Formula; Case; Method; Remark; Result
amorphous In-Ga oxide (In:Ga = 1:5); "Ga atom (neighbours O at 1.82, 1.84, 1.86 and 1.91 Å; nearest metal Ga at 3.05 Å; 3.73 Å from the defect) at an O vacancy (charge +1; the missing O was bonded to 1 In and 2 Ga; nearest metals Ga at 1.6 Å, Ga at 1.7 Å, In at 2.6 Å, Ga at 3.3 Å and In at 3.7 Å)"; LAK on r²SCAN geometries; "not checked against measurements; a learned potential made the glass; the isotropic part lacks core polarization; this form is never the stable one in HSE06"; "isotropic component of the ⁶⁹Ga hyperfine coupling tensor 68.5 MHz; smallest-magnitude principal component of the ⁶⁹Ga HFC tensor 64.4 MHz; ⁶⁹Ga HFC tensor principal value of intermediate magnitude 64.9 MHz; ⁶⁹Ga hyperfine coupling Azz (largest-magnitude principal value) 76.3 MHz"
zinc blende SiC; Co atom occupying a C lattice site (CoC), q = +1, Co displaced from the lattice site on relaxation, similar to a vacancy–interstitial complex, without phonon–carrier scattering; HSE06 (partly with r²SCAN force constants) + T-matrix and Boltzmann transport; "the same calculation in r2SCAN missed its lab check on dopants that give free carriers; the defect's scattering is probably a little low; may not be converged in the phonon mesh; rough, as it's largely extrapolated to long waves; from a small supercell, whose images affect the defect strongly; rough, as a distortion around the defect is nearly unstable"; lattice thermal conductivity at 300 K for a defect concentration of 1 × 10²¹ cm⁻³ 48.1 W m⁻¹ K⁻¹
isolated Y⁰–Xe⁰ atom pair; most stable electronic state found, plus sign indicates excess positive charge on the Xe side; scalar-relativistic r²SCAN; -; "dipole moment with the atoms 0.35 Å apart -2.59 D; dipole moment with the atoms 0.4 Å apart -0.60 D; dipole moment with the atoms 0.45 Å apart -1.91 D; dipole moment with the atoms 0.5 Å apart -2.70 D; dipole moment with the atoms 0.6 Å apart -2.90 D; dipole moment with the atoms 0.7 Å apart 0.84 D"
RuCp2 adsorbed on hydroxylated bixbyite Y2O3(111), with 3.1 bridging OH per nm²; intact molecule, surface coverage 0.52 nm^-2; HSE06-D3//r²SCAN+rVV10; not checked against measurements; adsorbate binding energy Eb (more negative = stronger binding) -1.14 eV
O-deficient site (V_O) with added Cl close to the a-SiO2/a-InGaZnO4 interface; in the amorphous InGaZnO4, 2.2 Å away from interface 1; DFT-r2SCAN; "one site in one model; a lower structure may be missing; not checked against measurements"; "detachment energy of chlorine as a free atom when the Fermi level lies at the valence band edge of amorphous InGaZnO4 2.42 eV; detachment energy of chlorine as a free atom when the Fermi level lies at midgap of amorphous InGaZnO4 3.17 eV; detachment energy of chlorine as a free atom when the Fermi level lies at the conduction band edge of amorphous InGaZnO4 3.93 eV"
pristine RuAl (110) facet; "C atom (bonded to 3 H and Si; one of 3 alike) of intact adsorbed SiMe3(OMe), coverage 1.00 × 10¹⁴ cm⁻²"; r²SCAN ΔSCF on r²SCAN+rVV10 geometries; "its lab check passed, but had no case like this; at best metastable, as a reacted form is lower; the hole is probably overscreened in this small cell; a charge-transfer final state, so the main line may lie higher"; binding energy Eb of the carbon 1s level with respect to the Fermi energy after calibration to one experimental line 285.30 eV
amorphous Al2O3 with 7.2 OH per nm²; reaction O-H* + SiMe3(NMe2) → O-SiMe3* + HNMe2 (SiMe3(NMe2) = (dimethylamino)trimethylsilane), 1.11 nm² cell; r²SCAN+rVV10; "one patch of a glass that a learned potential made; the slab has a lower form"; newly formed Si-O bond length in the product 1.68 angstrom
silicon (100) surface, 2×1 dimer reconstruction, with one hydrogen atom on each dimer atom; reaction Si-H* + MoOF4 → Si-F* + MoHOF3, A = 1.18 nm² per cell; optB88-vdW//r²SCAN+rVV10; not checked against measurements; "adsorbed-product state energy with respect to the isolated reactants -0.33 eV; reaction energy including product desorption, relative to the separated reactants 0.17 eV; gaseous product desorption energy 0.50 eV"